First-principles data

Calculations on MnCrTi2 in Fm-3m with DFT (LDA) yield a C44 of 21.80 GPa, a polycrystalline Poisson's ratio ν (Hill average) of 0.413, a speed of sound (longitudinal, polycrystalline) of 6.080 km/s, a shear sound speed (polycrystalline) of 2.345 km/s and an elastic Debye temperature θD of 340.2 K.
With DFT-PBE, we obtain for Ta2CrSi6 in C222 a calculated bandgap of 0.0 eV.
With DFT-PBEsol, we obtain for Co2NiPtGe2Si2 in Pmm2 an atomic volume of 13 A^3/atom.
Calculations on WMoS4 in P-6m2 with PBE+D3(BJ) yield a lowest zone-center optical phonon frequency (negative if imaginary) of 32.83 1/cm, an average electronic part of the relative permittivity of 12.18 and a polarization-averaged long-wavelength refractive index of 3.489.
With DFT-PBEsol, we obtain for cubic rubidium sulphide (-1% biaxial strain parallel to (001)) (remark: without LO-TO splitting) a highest Γ-point phonon frequency of 165 1/cm.
Calculations on Pb2InNbO6 in Amm2 (+2% biaxial strain in the (100) plane, other dimensions held) with SevenNet-0 (machine-learned potential) yield a total energy per atom referenced to zero strain of 4.818 meV/atom and a mean biaxial stress (tension positive) of 2.350 GPa.
Calculations on CoNi2Cu4 in Imm2 with MACE-MPA-0 (machine-learned potential) yield an enthalpy of formation of 0.1 eV/atom.
Calculations on Li2MnTa3O8 in R3m with PW91 yield a magnetic moment of 0.3 μB per atom.